Computed values

| Crystal | System | Functional | Remark | Valence band offset (this phase's VBM minus the wurtzite film's, aligned on the anions) [eV] | ΔE$_{c}$ (conduction-band edge minus that of the wurtzite film, anion-referenced) [eV] |
|---|---|---|---|---|---|
| AlN:Mg,Si (16.7 and 16.7 cat%, respectively), layered hexagonal structure with the layers fixed flat | clamped to the wurtzite phase's (0001) plane at -1% biaxial strain, one quasi-random Al32Mg8Si8N48 cell | HSE06 on r2SCAN+rVV10 geometries | not checked against measurements | 0.65 | 0.62 |
| layered hexagonal (held flat) Al0.75Sc0.25N with Zr on 6.25% of the cation sites and compensating vacancies on 2.08% of the cation sites | clamped to the wurtzite phase's (0001) plane at -1% biaxial strain, one quasi-random Al32Sc12Zr3N48 cell | HSE06 on r2SCAN+rVV10 geometries | not checked against measurements | 0.63 | -0.28 |
| AlN:Zn,Ti (8.33 and 8.33 cat%, respectively), layered hexagonal structure with the layers fixed flat | clamped to the wurtzite phase's (0001) plane at +1% biaxial strain, one quasi-random Al40Zn4Ti4N48 cell | HSE06 on r2SCAN+rVV10 geometries | not checked against measurements | 0.84 | 0.22 |